With LAK on r2SCAN geometries, we obtain for a Ga atom (bonded to 4 O; 2.94 Å from the defect) at interstitial H (charge -1; as H on metal; nearest metals Ga at 1.6 Å, In at 2.0 Å, Ga at 2.9 Å, Ga at 3.1 Å and Ga at 3.1 Å) in underdense amorphous InGaZnO4 of density 5.24 g/cm³ (remark: such values missed their lab check; a learned potential made the glass; usually not the lowest form at this charge) a ⁷¹Ga QCC (C_Q) of -20.2 MHz.